ZnIn2GeN4 (space group I-42m), interstitial Al / DFT-r2SCAN (remark: with one Ge atom pushed out of its site, may include the filling of a band) / insertion voltage for a single Al atom: -0.65 V
He1 Ti36 (space group P-6m2, hexagonal), non-spin-polarized / DFT-r2SCAN / calculated electronic band gap: 0.00 eV